{"compound": "antipolar Pbca ZrO₂ (100) slab in vacuum (6 cation layers)", "system": "indices w.r.t. 10.1×5.3×5.1 Å cell, 2×1 in-plane repeat, clean", "method": "r2SCAN+rVV10", "remark": "not checked against measurements", "⟨q_Bader⟩ of cations in cation layer 1 (surface layer = 1, average of both faces) [e]": 2.60, "⟨q_Bader⟩ of cations in cation layer 2 (surface layer = 1, average of both faces) [e]": 2.67, "⟨q_Bader⟩ of cations in cation layer 3 (surface layer = 1, average of both faces) [e]": 2.68}
{"compound": "a free-standing (111) film of 2 cation layers cut from polar orthorhombic (Pca21) Hf0.5Zr0.5O2", "system": "polar axis c, Hf and Zr in alternate planes, with 1 × (OH⁻ added on the positive face and H⁺ added on the negative face) per 45 Å² cell", "method": "r2SCAN+rVV10", "remark": "not checked against measurements", "average net cation charge from Bader analysis in cation layer 1, counted from the face with positive bound charge [e]": 2.65, "average net cation charge from Bader analysis in cation layer 2, counted from the face with positive bound charge [e]": 2.64}
{"compound": "a free-standing (001) film of 6 cation layers cut from tetragonal (P42/nmc) HfO2", "system": "indexed on a 3.6 × 3.6 × 5.2 Å cell, with 2 HF taken up on each face per 25 Å² cell", "method": "r2SCAN+rVV10", "remark": "not checked against measurements; it may have no barrier to the lower form; only metastable", "⟨q_Bader⟩ of cations in cation layer 1 (surface layer = 1, average of both faces) [e]": 2.67, "⟨q_Bader⟩ of cations in cation layer 2 (surface layer = 1, average of both faces) [e]": 2.69, "⟨q_Bader⟩ of cations in cation layer 3 (surface layer = 1, average of both faces) [e]": 2.67}